compound & space group & method & result \\
\hline
NaLiTe & P-62m & DFT-r2SCAN & ε$_∞$ (r2SCAN) 4.89 \\
CoMgO$_6$Sr$_3$ & R$\bar{3}$c, no. 167 & r2SCAN+U & calculated VBM–CBM gap 1.08 eV \\